Simulation summary

Crystal, Symmetry, Method, Result
NiPt₂, #164, r²SCAN, Im ε_inter at ħω = 0.5 eV 58; Im ε_inter at ħω = 0.75 eV 72; Im ε_inter at ħω = 1 eV 53; Im ε_inter at ħω = 1.25 eV 49; Im ε_inter at ħω = 1.5 eV 36; Im ε_inter at ħω = 2 eV 24
ScTl, #123, r²SCAN, Im ε_inter at ħω = 3 eV 12; Im ε_inter at ħω = 5 eV 10
Y₄AsP₂S, #10, r²SCAN, Im ε_inter at ħω = 3 eV 8.2; Im ε_inter at ħω = 5 eV 8.4
ScNi₂Ga, #194, r²SCAN, Im ε_inter at ħω = 3 eV 11; Im ε_inter at ħω = 5 eV 6.2